Computed values

Task: estimate the r2SCAN0 result for Na3Lu(PO4)2 (Pnnm).
Answer: total magnetic moment per atom 0.00 Bohr magnetons per atom

Task: estimate the DFT-r2SCAN result for DyNi4As2 (P42/mnm) (remark: 4f moments left out).
Answer: total magnetic moment per atom 0.00 Bohr magnetons per atom

Task: estimate the r2SCAN+rVV10 result for Sc3In2Te6 (C2/m).
Answer: total magnetic moment per atom 0.00 Bohr magnetons per atom

Task: estimate the DFT-r2SCAN result for Sc2PdGe (P21/m).
Answer: total magnetic moment per atom 0.00 Bohr magnetons per atom

Q: What does DFT-r2SCAN give for CaRu2Ge2 (I4/mmm)?
A: The total magnetic moment per atom is 0.00 Bohr magnetons per atom.

Task: estimate the r2SCAN+rVV10 result for Ho3GaTe2 (C2/m) (remark: 4f moments left out).
Answer: total magnetic moment per atom 0.00 Bohr magnetons per atom

Task: estimate the DFT-r2SCAN result for alpha-MnMoO4-type chromium(III) vanadate (C2/m).
Answer: total magnetic moment per atom 0.00 Bohr magnetons per atom

Task: estimate the DFT-r2SCAN result for Ga2SiO5 (I41/amd).
Answer: total magnetic moment per atom 0.00 Bohr magnetons per atom

Q: What does DFT-r2SCAN give for TlMn2S4 (P2/m) (remark: the magnetic order is undecided)?
A: The total magnetic moment per atom is 1.00 Bohr magnetons per atom.

Q: What does DFT-HSE06 give for CdTi(BO3)2 (R-3)?
A: The total magnetic moment per atom is 0.00 Bohr magnetons per atom.

Task: estimate the DFT-r2SCAN result for AgZn3InS5 (P1).
Answer: total magnetic moment per atom 0.00 Bohr magnetons per atom

Q: What does DFT-r2SCAN give for Heusler Pd2HfIn?
A: The total magnetic moment per atom is 0.00 Bohr magnetons per atom.

Q: What does DFT-r2SCAN give for LaTi2O5 (Pmmn)?
A: The total magnetic moment per atom is 0.00 Bohr magnetons per atom.

Q: What does DFT-r2SCAN give for Y3CrO6 (R-3) (remark: the magnetic order is undecided)?
A: The total magnetic moment per atom is 0.00 Bohr magnetons per atom.

Q: What does DFT-HSE06 give for CaBi4O9 (P2/c)?
A: The total magnetic moment per atom is 0.00 Bohr magnetons per atom.

Task: estimate the r2SCAN+U result for KCoO2 (P63/mmc).
Answer: total magnetic moment per atom 0.00 Bohr magnetons per atom